First-principles data

DFT (r2SCAN) run on ThMn2GaSi (I4mm) finished: maximum on-site magnetic moment = 3.56 μ_B, magnetisation μ0M = 0.00 T, modulus of the electron spin polarization P(EF) = 0.00 %, magnetic energy difference ΔE = E_other − EFM (lowest-energy other order) = -86 meV per magnetic atom
PBEsol+DMFT at 600 K with a fixed double counting, paramagnetic run on LaTiN2 (P4/nmm), double counting: fixed, bands: pbesol, kelvin: 600 finished: Eg (DMFT, paramagnetic) = 0.0 eV, effective mass enhancement from dynamical mean-field theory = 1.05, Sommerfeld coefficient γ per formula unit from DMFT = 3.3 mJ/(mol K²), largest long-lived local moment along one axis in paramagnetic DMFT = 0.07 μ_B, largest unscreened (instantaneous) local moment along one axis within DMFT = 1.39 μ_B